At the PBEsol on rescaled r2SCAN geometries level, a free-standing 0.47 nm diameter [111] nanowire of Mo [Im-3m] (3 atoms per repeat) (remark: the relaxation wasn't fully converged; functionals differ widely on its moments) shows a largest atomic moment, m<sub>max</sub> of 0.00 μ_B. According to rev-vdW-DF2, NH<sub>3</sub>(ads) on CoSi<sub>2</sub>(111) with Si termination (remark: this method missed its lab check) has an E<sub>ads</sub> (negative if bound) of -0.87 eV. At the transition-state theory on rev-vdW-DF2//r2SCAN+rVV10 level, the reaction MoCp2H2 → MoH(C5H5)2* + H* (MoCp2H2 = bis(cyclopentadienyl)dihydridomolybdenum) on bare Co(0001) surface (0.84 nm² surface unit cell, gas-phase pressure of 10 Pa) (remark: this method missed its lab check on sticking probabilities; crowded by its periodic images; the adsorbed molecule has a nearly broken bond) shows an E<sub>a</sub>(from adsorbed state, 250 °C) in the Arrhenius rate law of 0.32 eV and a log10 of the first-order rate constant for reaction of the adsorbed species, in s⁻¹, at 250 °C of 9.8. At the HSE06 on r2SCAN+rVV10 geometries level, an O vacancy at the 180° domain wall on (21-30) in wurtzite ZnO (kinked IDB*, kink spacing 2½ cells, migrating by kink motion, charge state 0, one defect per 89 Å² of wall) (remark: not checked against measurements) shows a defect binding energy at the domain wall, where positive values favour binding of 0.108 eV and an absolute domain-to-domain energy difference of the defect of 0.003 eV. At the PBE0-D3(BJ) level, the gas-phase reaction LaCp3 + HF → LaCp2F + CpH (remark: not checked against measurements) shows a reaction enthalpy change, ΔH<sub>rxn</sub> (298 K) of -8.2 kJ/mol and an entropy of reaction, ΔS<sub>rxn</sub> (T = 298 K, P = 1 bar) of 72 J/(mol K). At the scalar-relativistic r2SCAN level, an isolated pair of neutral Br and Kr atoms (lowest electronic state found) shows an energy of the HOMO with the atoms 1.3 Å apart of -2.19 eV, an energy of the HOMO with the atoms 1.4 Å apart of -2.14 eV, an energy of the HOMO with the atoms 1.5 Å apart of -2.10 eV, an energy of the HOMO with the atoms 1.6 Å apart of -1.89 eV, an energy of the HOMO with the atoms 1.8 Å apart of -2.72 eV and an energy of the HOMO with the atoms 2 Å apart of -4.10 eV. At the HISS level, an H interstitial near where pseudomorphic Al<sub>0.25</sub>Ga<sub>0.75</sub>N meets the (0001) face of GaN (2.5 Å into the GaN from interface 2, the N face, (000-1), of GaN against Al0.25Ga0.75N, bonded to 1 N at charge +1, bonded to 3 Ga at charge -1, Fermi level at the VBM of GaN, against H2 molecules) (remark: one site in one model; not checked against measurements) shows a formation energy of the +1 charge state of -1.16 eV, a formation energy of the 0 charge state of 3.13 eV and a formation energy of the -1 charge state of 5.52 eV. According to DFT-r2SCAN, Ti substituting for Si at the asymmetric 82° grain boundary (-1 3 -2)/(-1 0 1) in C54 TiSi2 (lowest arrangement found, 2.48 antisite atoms per nm², with a the shortest axis and c the longest) (remark: not checked against measurements) has a mean segregation energy E<sub>seg</sub> per antisite atom referenced to a substitutional site in bulk TiSi<sub>2</sub> (negative = favorable) of -1.84 eV. At the r2SCAN + SOC + Boltzmann transport with a constant mean free path level, LaIr3Ge2 [P6/mmm] (r2SCAN structure) (remark: not checked against measurements) shows a [ρ(B) − ρ(0)]/ρ(0) (orbital, B ⊥ J, mean of three axes, Bλ = 100 T nm) of 1.3 %, a [ρ(B) − ρ(0)]/ρ(0) (orbital, B ⊥ J, mean of three axes, Bλ = 1000 T nm) of 25 %, an orbital magnetoresistance with field parallel to current (average of three axes, B times mean free path = 100 T nm) of 0.51 % and an orbital magnetoresistance with field parallel to current (average of three axes, B times mean free path = 1000 T nm) of 10 %. At the B2GP-PLYP-D3(BJ)//ωB97X-D3(BJ) level, the gas-phase ion-pair formation e⁻ + InH3(PMe3) → InH3⁻ + PMe3⁺ + e⁻ (remark: not checked against measurements) shows a thermodynamic threshold (T = 0 K) of 8.15 eV. According to transition-state theory on r2SCAN+rVV10, the reaction O-H* + HfCl4 → O-HfCl3* + HCl at a full inhibitor layer of butylphosphonic acid (bound by BuPO3H2 + OH* → PC4H10O3* + H2O; 3.4 per nm²), less one molecule per cell, on OH-terminated a-MoO<sub>3</sub> (4.1 OH/nm²) as a model for molybdenum native oxide (1.46 nm² surface unit cell, gas-phase pressure of 10 Pa) (remark: not checked against measurements; from a constrained structure, not a true saddle; one patch of a glass that a learned potential made; the reference layer relaxed to a lower form; with estimated vibrations) has an E<sub>a</sub>(from adsorbed state, 250 °C) in the Arrhenius rate law of 0.54 eV, a log₁₀ of the Arrhenius prefactor for the surface reaction starting from the adsorbed state, in s⁻¹, at 250 °C of 13.1, a log10 of the first-order rate constant for reaction of the adsorbed species, in s⁻¹, at 250 °C of 7.9 and a log10 of the reaction probability at 250 °C of 0.0. At the r2SCAN with a full core hole level, an O atom (neighbours Zn at 1.93 Å (which has 4 O), Zn at 2.04 Å (5 O), In at 2.12 Å (5 O)) in a-InGaZnO<sub>4</sub> (defect-free, melt-quenched sample 3, broadened by 1 eV, energy scale aligned to the experimental peak of ZnO) (remark: such values missed their lab check; a learned potential made the glass) shows a rising-edge energy at 0.25 Mb in the O K-edge absorption spectrum of 531.01 eV, a center of mass of the O K-edge XAS spectrum between 528 and 548 eV of 538.30 eV, an O K-edge NEXAFS peak position (1st of 4) of 534.0 eV, a photon energy of O K-edge absorption peak 2 of 4 of 536.0 eV, an O K-edge XANES peak position (peak 3 of 4) of 539.0 eV and an O K-edge XAS peak position (4th of 4 peaks) of 544.8 eV. According to r2SCAN ΔSCF on r2SCAN+rVV10 geometries, an O atom (in Cl3OW; bonded to W) of reacted WOCl4 (split into Cl3OW (on O and Ru) and Cl (on Ru)) on O-precovered Ru(0001) (0.25 ML, hcp sites, 2×2) (adsorption density 0.99 nm⁻²) (remark: not checked against measurements; other products may be lower) has a ΔBE(O 1s) vs. O bonded to W in WOCl<sub>4</sub>(g) (adsorbate-free surface work function Φ added) of -3.57 eV, an O 1s initial-state shift vs. W-bound O in WOCl<sub>4</sub>(g), adsorbate-free surface work function added of -0.98 eV and an O 1s BE shift due to final-state effects, referenced to O bound to W in WOCl<sub>4</sub> vapor (WF of the adsorbate-free surface added to the BE) of -2.59 eV. According to optB88-vdW//PBE0-D3(BJ), the gas-phase reaction Al(C2H5)2(dmap) → Al(dmap) + CH3CH2CH2CH3 (dmap: 1-dimethylamino-2-propoxide) (remark: not checked against measurements) has a molar enthalpy of reaction at 298 K of 120.7 kJ/mol. At the r2SCAN with HSE06 band edges level, the Ni interstitial in aluminum nitride (AlN) (remark: a lower state may be missing) shows a zero-phonon transition energy for electron capture by the q = +1 defect of 2.89 eV, a structural relaxation energy after a defect of charge +1 captures an electron of 0.83 eV, a mean phonon energy E<sub>ph</sub> for capture of an electron by the +1 charge state of 73 meV, a lower bound on the HR factor for electron capture at charge +1 of 11.4, a classical electron capture barrier ΔE<sub>b</sub> (initial charge +1) of 1.26 eV and an emission FWHM at 300 K for electron capture in charge state +1 of 0.62 eV. According to LAK on r2SCAN geometries, an O atom (bonded to 1 In and 2 Ga; 3.33 Å from the defect) at an O vacancy (charge +2; the missing O was bonded to 2 In and 1 Zn; nearest metals In at 2.5 Å, In at 2.5 Å, Zn at 2.6 Å, Ga at 2.7 Å and Ga at 3.4 Å) in non-crystalline In–Ga–Zn oxide with [In]:[Ga]:[Zn] = 2:1:1 (remark: such values missed their lab check; a learned potential made the glass) has a nuclear quadrupole coupling constant C_Q of ¹⁷O of 5.40 MHz.